compound & symmetry & case & method & computed bandgap energy [eV] \\
\hline
W$_2$Se$_3$S & Cm, No. 8 & - & HSE06@PBE & 1.26 \\
Ni$_2$Ge(11$\bar{2}$0) surface & P6$_3$/mmc, No. 194 & 6.0 Å thick layer & PW91 & 0.00 \\
P$_2$Se$_3$ & P2$_1$/c, No. 14 & 2D form, 3L & HSE06 hybrid DFT & 2.33 \\
GaAl$_2$In$_2$Sb$_5$ & Cm, No. 8 & - & PBE+D4 & 0.35 \\
CaCl2-type CaBr2 & Pnnm & (001) surface, 6.5 Å film & HSE06 hybrid DFT & 5.21 \\
Ni$_2$Pt$_6$GeSi$_3$ & Pm, No. 6 & - & revTPSS & 0.00 \\
WTeS & C2/m & - & RPBE & 0.74 \\
LiCuClBr & P3m1 & - & HSE06 hybrid DFT & 3.20 \\
Li$_4$AlGa$_3$O$_8$ & C2, No. 5 & - & HSE06@PBE & 5.12 \\
WSi2 & - & (0001) film, about 9 Å thick, with V for the outermost W & DFT (PBEsol) & 0.00 \\
Al₄GaInN₆ & #8 & - & HSE06@PBE & 3.36 \\
P-AuBr & - & 2D form, 4L & PBE+D3(BJ) & 1.58 \\